The (101) surface of MgN4Zr3 [I4/mmm] (terminated by a half layer of MgN, with ZrN beneath) was studied in r2SCAN meta-GGA, where its specific surface energy equals 2.2 J/m^2.
The (103) surface of NbPd3Zn2 [P4/mmm] (NbPd3Zn2-terminated, with NbPd3Zn2 beneath) was studied in r2SCAN meta-GGA, where its specific surface energy equals 1.6 J/m^2.
The (101) surface of GeTe3V [P-1] (Te-terminated, with Ge beneath) was studied in r²SCAN+rVV10, where its specific surface energy equals 0.4 J/m^2.
Within r²SCAN+rVV10, the (010) surface of GeHgSe [Pmn2_1] (Hg-terminated, with Ge beneath) is found to have a specific surface energy of 0.3 J/m^2.
Within r2SCAN meta-GGA, the (100) surface of In3Ru [P4_2/mnm] (terminated by a half layer of In, with RuIn2 beneath) is found to have a specific surface energy of 1.2 J/m^2.
Within r²SCAN+rVV10, the (103) surface of Ba6Bi3O2 [I4/mmm] (Bi-terminated, with 2 Ba beneath) is found to have a specific surface energy of 0.6 J/m^2.
The (010) surface of NbO5Ta [Cc] (terminated by 2 O, with O beneath) was studied in r2SCAN meta-GGA, where its specific surface energy equals 0.6 J/m^2.
The (11-1) surface of NaCrSi2O6 [C2/c] (ending in NaO over SiO) was studied in r²SCAN+U, where its specific surface energy equals 1.4 J/m^2.
The (010) surface of Ba3P3Sn [P2_1/c] (Sn-terminated, with P beneath) was studied in r²SCAN+rVV10, where its specific surface energy equals 0.7 J/m^2.
The (100) surface of Nb4O5 [P4_2/nmc] (NbO2-terminated, with Nb2O beneath) was studied in r2SCAN meta-GGA, where its specific surface energy equals 2.2 J/m^2.
The (100) surface of CaNi5Si2 [Immm] (CaNi5Si2-terminated, with CaNi5Si2 beneath) was studied in r2SCAN meta-GGA, where its specific surface energy equals 1.7 J/m^2.
Within r2SCAN meta-GGA, the (210) surface of Ge3O8Zn2 [P4_332] (O-terminated, with a half layer of Zn and Ge2O3 beneath) is found to have a specific surface energy of 1.2 J/m^2.
The (001) surface of NbPSe [Immm] (ending in Se over Nb) was studied in r2SCAN meta-GGA, where its specific surface energy equals 1.1 J/m^2.
Within r2SCAN meta-GGA, the (10-11) surface of As2CaGa2 [P6_3/mmc] (terminated by a half layer of CaGa2, with Ga beneath) is found to have a specific surface energy of 0.8 J/m^2.
The (111) surface of Pt2RhSb [P4/mmm] (Pt2RhSb-terminated, with Pt2RhSb beneath) was studied in r2SCAN meta-GGA, where its specific surface energy equals 1.2 J/m^2.
Within r2SCAN meta-GGA, the (100) surface of In [Fm-3m] (In-terminated, with In beneath) is found to have a specific surface energy of 0.4 J/m^2. In the lab, In (I4/mmm) shows a mean surface energy of 0.674 J/m² (high temperature, near melting point).
The (10-1) surface of S3Ti [P2_1/m] (terminated by a half layer of S, with Ti, a half layer of S and S beneath) was studied in r²SCAN+rVV10, where its specific surface energy equals 0.4 J/m^2.
The (10-11) surface of Bi10Se3 [R-3m] (ending in Se over Bi and Bi) was studied in r²SCAN+rVV10, where its specific surface energy equals 0.6 J/m^2.
The (10-1) surface of LuO9Ta3 [P2_1/m] (terminated by 2 O, with Lu and O beneath) was studied in r2SCAN meta-GGA, where its specific surface energy equals 1.2 J/m^2.
Within r2SCAN meta-GGA, the (11-20) surface of CuPt-ordered Ga0.5Al0.5As (GaAlAs2-terminated, with GaAlAs2 beneath) is found to have a specific surface energy of 0.8 J/m^2.
The (10-1) surface of α-Mg2O7V2 [P2_1/c] (O-terminated, with O, O and MgV beneath) was studied in r2SCAN meta-GGA, where its specific surface energy equals 0.7 J/m^2.
Within r2SCAN meta-GGA, the (0001) surface of CeNiAs [P-6m2] (ending in half a plane of Ce over NiAs) is found to have a specific surface energy of 1.4 J/m^2.
Within r2SCAN meta-GGA, the (11-26) surface of Ca3Pd2 [R-3] (terminated by Ca (out of Ca3Pd), with Ca2Pd (out of Ca3Pd) and Ca3Pd4 beneath) is found to have a specific surface energy of 0.8 J/m^2.
Within r²SCAN+U, the (10-12) surface of CoF6MgZn [P-31c] (terminated by 2 F, with 2 F and ZnCo beneath) is found to have a specific surface energy of 0.6 J/m^2.
Within r2SCAN meta-GGA, the (0001) surface of LaNi3 [R-3m] (terminated by a half layer of Ni, with La beneath) is found to have a specific surface energy of 1.1 J/m^2.
The (10-10) surface of D019 Mg3Sn (terminated by 2 Mg, with MgSn beneath) was studied in r2SCAN meta-GGA, where its specific surface energy equals 0.6 J/m^2.
Within r2SCAN meta-GGA, the (01-12) surface of Ag2Nb4O11 [R-3c] (terminated by 0.5 O (out of AgO), with a half layer of NbO, AgO0.5 (out of AgO) and O beneath) is found to have a specific surface energy of 0.8 J/m^2.
The (010) surface of TaTe5 [Cmcm] (ending in 2 Te over Te) was studied in r²SCAN+rVV10, where its specific surface energy equals 0.1 J/m^2.
Within r2SCAN meta-GGA, the (010) surface of ScRuGe2 [Pbam] (ending in half a plane of Ru over 2 Sc) is found to have a specific surface energy of 1.7 J/m^2.
The (001) surface of Ba5B4O10F2 [C2/c] (ending in 2 O over B and O) was studied in r2SCAN meta-GGA, where its specific surface energy equals 0.7 J/m^2.
Within r²SCAN+U, the (10-10) surface of F6NiPdZn [P-31c] (terminated by a half layer of Pd2F4, with ZnNiF4 beneath) is found to have a specific surface energy of 0.9 J/m^2.
The (111) surface of AlOSc3 [Pm-3m] (terminated by a half layer of O, with Sc3Al beneath) was studied in r2SCAN meta-GGA, where its specific surface energy equals 1.4 J/m^2.